{"formula": "Y2RuIr3Ga4", "sg": "P-4m2", "xc": "r²SCAN", "nearest-neighbour Ir–Ga distance [angstrom]": 2.43, "nearest-neighbour Ru–Ga distance [angstrom]": 2.46, "nearest-neighbour Y–Ru distance [angstrom]": 3.09}
{"formula": "Rb₂NaLi₂ReO₆", "sg": "C2/m, No. 12", "xc": "r²SCAN", "nearest-neighbour Re–O distance [angstrom]": 1.89, "nearest-neighbour Li–O distance [angstrom]": 1.94, "nearest-neighbour Na–O distance [angstrom]": 2.38, "nearest-neighbour Rb–O distance [angstrom]": 2.76}
{"formula": "CeSeF", "sg": "P4/nmm, No. 129", "xc": "r²SCAN", "nearest-neighbour Ce–F distance [angstrom]": 2.58, "nearest-neighbour Ce–Se distance [angstrom]": 3.05}
{"formula": "K₃Sm₂SbTe₆", "sg": "C2/m, No. 12", "xc": "r2SCAN+rVV10", "nearest-neighbour Sb–Te distance [angstrom]": 3.09, "nearest-neighbour Sm–Te distance [angstrom]": 3.14, "nearest-neighbour K–Te distance [angstrom]": 3.48}
{"formula": "Sr₂MgZn₄Ge₃", "sg": "P4̄m2, No. 115", "xc": "r²SCAN", "nearest-neighbour Zn–Ge distance [angstrom]": 2.51, "nearest-neighbour Mg–Zn distance [angstrom]": 2.67, "nearest-neighbour Sr–Ge distance [angstrom]": 3.26}
{"formula": "Li₆CdF₁₂", "sg": "R3̄, No. 148", "xc": "r²SCAN", "nearest-neighbour Li–F distance [angstrom]": 1.97, "nearest-neighbour Cd–F distance [angstrom]": 2.16}
{"formula": "Ba2ZnF7", "sg": "C2/c", "xc": "r²SCAN", "nearest-neighbour Zn–F distance [angstrom]": 1.86, "nearest-neighbour Ba–F distance [angstrom]": 2.61}
{"formula": "Ga₆Cr₄Se₁₅", "sg": "Cm, No. 8", "xc": "r²SCAN", "nearest-neighbour Ga–Se distance [angstrom]": 2.32, "nearest-neighbour Cr–Se distance [angstrom]": 2.48}